DFT results

## amorphous In-Zn mixed oxide with a molar In-to-Zn ratio of 1:3, 54 Zn atoms, pristine, quenched model 6
LAK on r2SCAN geometries results
remark: such values missed their lab check; a learned potential made the glass
overall mean magnitude of the ⁶⁷Zn NMR quadrupolar coupling C_Q: 21.8 MHz
average absolute nuclear quadrupole coupling constant (C_Q) of ⁶⁷Zn for the 49 sites with 4-fold oxygen coordination: 20.4 MHz
average absolute nuclear quadrupole coupling constant (C_Q) of ⁶⁷Zn for the 3 sites with 5-fold oxygen coordination: 22.2 MHz

## amorphous indium gallium zinc oxide with an atomic ratio of In:Ga:Zn = 1:1:4, free of defects
r2SCAN with semicore states results
remark: such values missed their lab check; a learned potential made the glass
mean size of the quadrupole coupling C_Q of ⁶⁷Zn, highest of 6 quenched samples: 23.3 MHz
1σ dispersion of the mean absolute C_Q(⁶⁷Zn) over 6 quenched samples: 1.7 MHz
average magnitude of the ⁷¹Ga quadrupole coupling constant C_Q, mean of 6 quenched samples: 15.9 MHz
gallium-71 mean absolute C_Q (min of 6 quenched samples): 13.3 MHz
mean size of the quadrupole coupling C_Q of ⁷¹Ga, highest of 6 quenched samples: 17.2 MHz
1σ variation of the mean ⁷¹Ga C_Q magnitude across 6 quenched samples: 1.5 MHz

## amorphous In-Zn mixed oxide with a molar In-to-Zn ratio of 2:1, 24 Zn atoms, pristine, quenched model 8
LAK on r2SCAN geometries results
remark: such values missed their lab check; a learned potential made the glass
overall mean magnitude of the ⁶⁷Zn NMR quadrupolar coupling C_Q: 20.4 MHz
average absolute nuclear quadrupole coupling constant (C_Q) of ⁶⁷Zn for the 19 sites with 4-fold oxygen coordination: 20.9 MHz
average absolute nuclear quadrupole coupling constant (C_Q) of ⁶⁷Zn for the 5 sites with 5-fold oxygen coordination: 18.3 MHz

## amorphous Ga-Zn mixed oxide with a molar Ga-to-Zn ratio of 2:1, free of defects
HSE06 on r2SCAN geometries results
remark: such values missed their lab check; a learned potential made the glass
mean size of the quadrupole coupling C_Q of ⁶⁷Zn, highest of 8 quenched samples: 26.0 MHz
1σ dispersion of the mean absolute C_Q(⁶⁷Zn) over 8 quenched samples: 2.0 MHz
average magnitude of the ⁷¹Ga quadrupole coupling constant C_Q, mean of 8 quenched samples: 16.6 MHz
gallium-71 mean absolute C_Q (min of 8 quenched samples): 15.6 MHz
mean size of the quadrupole coupling C_Q of ⁷¹Ga, highest of 8 quenched samples: 17.4 MHz
1σ variation of the mean ⁷¹Ga C_Q magnitude across 8 quenched samples: 0.8 MHz

## amorphous In-Zn mixed oxide with a molar In-to-Zn ratio of 1:5, 60 Zn atoms, pristine, quenched model 4
r2SCAN with semicore states results
remark: such values missed their lab check; a learned potential made the glass
overall mean magnitude of the ⁶⁷Zn NMR quadrupolar coupling C_Q: 20.8 MHz
average absolute nuclear quadrupole coupling constant (C_Q) of ⁶⁷Zn for the 50 sites with 4-fold oxygen coordination: 21.3 MHz
average absolute nuclear quadrupole coupling constant (C_Q) of ⁶⁷Zn for the 9 sites with 5-fold oxygen coordination: 14.3 MHz

## amorphous indium gallium zinc oxide with an atomic ratio of In:Ga:Zn = 2:3:1, free of defects
LAK on r2SCAN geometries results
remark: such values missed their lab check; a learned potential made the glass
mean size of the quadrupole coupling C_Q of ⁶⁷Zn, highest of 8 quenched samples: 23.7 MHz
1σ dispersion of the mean absolute C_Q(⁶⁷Zn) over 8 quenched samples: 1.2 MHz
average magnitude of the ⁷¹Ga quadrupole coupling constant C_Q, mean of 8 quenched samples: 16.0 MHz
gallium-71 mean absolute C_Q (min of 8 quenched samples): 13.6 MHz
mean size of the quadrupole coupling C_Q of ⁷¹Ga, highest of 8 quenched samples: 17.8 MHz
1σ variation of the mean ⁷¹Ga C_Q magnitude across 8 quenched samples: 1.4 MHz

## amorphous In-Ga-Zn oxide (In:Ga:Zn = 3:2:1), defect-free
r2SCAN with semicore states results
remark: such values missed their lab check; a learned potential made the glass
mean size of the quadrupole coupling C_Q of ⁶⁷Zn, highest of 8 quenched samples: 22.5 MHz
1σ dispersion of the mean absolute C_Q(⁶⁷Zn) over 8 quenched samples: 0.6 MHz
average magnitude of the ⁷¹Ga quadrupole coupling constant C_Q, mean of 8 quenched samples: 17.6 MHz
gallium-71 mean absolute C_Q (min of 8 quenched samples): 15.7 MHz
mean size of the quadrupole coupling C_Q of ⁷¹Ga, highest of 8 quenched samples: 19.4 MHz
1σ variation of the mean ⁷¹Ga C_Q magnitude across 8 quenched samples: 1.2 MHz